{"compound": "In5P2As2Sb", "space_group": "No. 44", "method": "PET-OMAD-S (machine-learned potential)", "lowest q = 0 optical phonon frequency ν_opt (minus sign if imaginary) [cm^-1]": 37.68, "isotropic average of the lattice thermal conductivity tensor at room temperature [W/m-K]": 9.824, "mean phonon thermal conductivity κ_ph at room temperature, excluding phonon-isotope scattering [W/m-K]": 9.846}
{"compound": "HfV3Ga2N2", "space_group": "No. 156", "method": "SevenNet-0 (machine-learned potential)", "lowest q = 0 optical phonon frequency ν_opt (minus sign if imaginary) [cm^-1]": 53.76}
{"compound": "KRhSe2", "space_group": "R-3m", "method": "HSE06", "lowest q = 0 optical phonon frequency ν_opt (minus sign if imaginary) [cm^-1]": 99.25}
{"compound": "YCo3B2", "space_group": "P6/mmm", "method": "PBEsol", "lowest q = 0 optical phonon frequency ν_opt (minus sign if imaginary) [cm^-1]": 165.5}
{"compound": "MgHgS2", "space_group": "No. 160", "method": "r²SCAN", "lowest q = 0 optical phonon frequency ν_opt (minus sign if imaginary) [cm^-1]": 44.97, "isotropic average of the lattice thermal conductivity tensor at room temperature [W/m-K]": 3.349, "300 K lattice thermal conductivity (LTC) transverse to the c axis [W/m-K]": 4.264, "c-axis phonon thermal conductivity κ_ph at room temperature [W/m-K]": 1.518, "mean phonon thermal conductivity κ_ph at room temperature, excluding phonon-isotope scattering [W/m-K]": 3.404}
{"compound": "K3P", "space_group": "P63/mmc", "method": "PBEsol", "lowest q = 0 optical phonon frequency ν_opt (minus sign if imaginary) [cm^-1]": 59.42}
{"compound": "CsO2F2", "space_group": "No. 12", "method": "PBEsol", "lowest q = 0 optical phonon frequency ν_opt (minus sign if imaginary) [cm^-1]": -43.31}
{"compound": "ZrTiO4", "space_group": "No. 7", "method": "PBEsol", "lowest q = 0 optical phonon frequency ν_opt (minus sign if imaginary) [cm^-1]": 134.2}
{"compound": "Mn2Ge", "space_group": "No. 194", "system": "(0001) in-plane biaxial strain of +0.5%", "method": "r²SCAN", "lowest q = 0 optical phonon frequency ν_opt (minus sign if imaginary) [cm^-1]": 116.8}
{"compound": "CdLaPt2Al2", "space_group": "No. 164", "method": "PBEsol", "lowest q = 0 optical phonon frequency ν_opt (minus sign if imaginary) [cm^-1]": 75.82}
{"compound": "Cs2RuO2Cl4", "space_group": "No. 139", "method": "MACE-MPA-0 (machine-learned potential)", "lowest q = 0 optical phonon frequency ν_opt (minus sign if imaginary) [cm^-1]": 31.72}
{"compound": "As2Se3", "space_group": "C2/m", "system": "-1.5% uniaxial strain along [100]", "method": "r2SCAN+D3(BJ)", "lowest q = 0 optical phonon frequency ν_opt (minus sign if imaginary) [cm^-1]": 46.13}